formula; system; method; remark; thermochemical threshold energy at 0 K [eV]
gas-phase dissociative ionization e⁻ + SiMe2Et → SiMeEt + CH3⁺ + 2 e⁻; -; ωB97M-V//ωB97X-D3(BJ); not checked against measurements; 12.30
CHF2⁺ + CHF + 2e⁻ channel in electron ionization of gas-phase CHF2CHF; parent molecule: 1,2,2-trifluoroethyl radical; PBE0-D3(BJ)//ωB97X-D3(BJ); not checked against measurements; 12.74
the gas-phase dissociative ionization e⁻ + C2H5Br → C2H5 + Br⁺ + 2 e⁻; parent molecule: bromoethane; B2GP-PLYP-D3(BJ)//ωB97X-D3(BJ); this method's mean absolute error is over its lab check's limit; 14.55
gas-phase dissociative electron attachment e⁻ + tmeda → (CH3)2NCH2CH2N(CH2)CH3⁻ + H; parent molecule: tetramethylethylenediamine; ωB97M-V//ωB97X-D3(BJ); not checked against measurements; 3.98
Zr(OH)3⁻ + F dissociation channel of electron attachment to an isolated ZrF(OH)3 molecule; -; PBE0-D3(BJ)//ωB97X-D3(BJ); not checked against measurements; 6.33
gas-phase dissociative electron attachment e⁻ + MoCl(NCMe)2 → Mo(NCMe)2⁻ + Cl; NCMe: acetonitrile; r²SCAN-D4//ωB97X-D3(BJ); not checked against measurements; 3.41
electron-impact fragmentation of TaS2 gas into the cation TaS⁺ and the atomic anion S⁻; -; PBE0-D3(BJ)//ωB97X-D3(BJ); "not checked against measurements; a ground state's spin is unsure"; 10.71
O⁺ fragment ion production via e⁻ + MnOCl2 → MnCl2 + O⁺ + 2e⁻ in the gas phase; -; B2GP-PLYP-D3(BJ)//ωB97X-D3(BJ); "not checked against measurements; the double hybrid and the other functionals disagree; spin-contaminated"; 15.24
the gas-phase dissociative ionization e⁻ + NMe2Pr → (CH3)2NCHCH2CH3⁺ + H + 2 e⁻; parent molecule: N,N-dimethylpropylamine; B2GP-PLYP-D3(BJ)//ωB97X-D3(BJ); this method's mean absolute error is over its lab check's limit; 8.79
gas-phase dissociative ionization e⁻ + nOctSH → CH2CH2CH2CH2CH2CH2SH + C2H5⁺ + 2 e⁻; parent molecule: 1-octanethiol; B2GP-PLYP-D3(BJ)//ωB97X-D3(BJ); not checked against measurements; 11.72
gas-phase dissociative ionization e⁻ + HfF(NMe2)2 → HfF(NMe2) + NMe2⁺ + 2 e⁻; -; B2GP-PLYP-D3(BJ)//ωB97X-D3(BJ); "not checked against measurements; a ground state's spin is unsure; the ion is taken intact, though it has a lower isomer"; 12.68
polar dissociation of an isolated ZrCl2(NH2)2 molecule to ZrCl2(NH2)⁺ and NH2⁻ by electron impact; -; B2GP-PLYP-D3(BJ)//ωB97X-D3(BJ); not checked against measurements; 10.72
non-resonant production of the fragment ion pair Ni⁻ + C2H4⁺ by electron impact on gaseous Ni(C2H4); -; B2GP-PLYP-D3(BJ)//ωB97X-D3(BJ); not checked against measurements; 11.26
the gas-phase dissociative electron attachment e⁻ + BCl(OEt) → B(OEt) + Cl⁻; -; CCSD(T)//ωB97X-D3(BJ); not checked against measurements; -0.48
gas-phase electron-impact dissociative ionization (SiF3)2O + e⁻ → SiF3OSiF2⁺ (rearranged) + F + 2e⁻; parent molecule: hexafluorodisiloxane; PBE0-D3(BJ)//ωB97X-D3(BJ); not checked against measurements; 15.18
H⁻ production by DEA to gas-phase AlHCl2 with AlCl2 as the neutral fragment; -; PBE0-D3(BJ)//ωB97X-D3(BJ); not checked against measurements; 2.77
MoS(g) + e⁻ → Mo(g) + S⁻(g); -; CCSD(T)//ωB97X-D3(BJ); not checked against measurements; 1.70
gas-phase ion-pair formation e⁻ + Te2 → Te⁺ + Te⁻ + e⁻; parent molecule: ditellurium; CCSD(T)//ωB97X-D3(BJ); not checked against measurements; 9.23
MoH5⁻ + H dissociation channel of electron attachment to an isolated MoH6 molecule; -; PBE0-D3(BJ)//ωB97X-D3(BJ); not checked against measurements; 0.99
gas-phase dissociative ionization e⁻ + GeMe3(O2CH) → GeMe3⁺ + O2CH + 2 e⁻; -; B2GP-PLYP-D3(BJ)//ωB97X-D3(BJ); not checked against measurements; 11.00
Br⁺ fragment ion production via e⁻ + SbOBr2 → SbOBr + Br⁺ + 2e⁻ in the gas phase; -; CCSD(T)//ωB97X-D3(BJ); not checked against measurements; 12.67
gas-phase dissociative electron attachment e⁻ + AlH3(NCMe) → AlH3⁻ + MeCN; NCMe: acetonitrile; CCSD(T)//ωB97X-D3(BJ); not checked against measurements; 0.49
gas-phase dissociative attachment (e + Zn(CF3)2 → CF3⁻ + Zn(CF3)); -; r²SCAN-D4//ωB97X-D3(BJ); not checked against measurements; 1.30
electron-impact fragmentation of CuClBr gas into the cation CuCl⁺ and the atomic anion Br⁻; -; CCSD(T)//ωB97X-D3(BJ); not checked against measurements; 8.88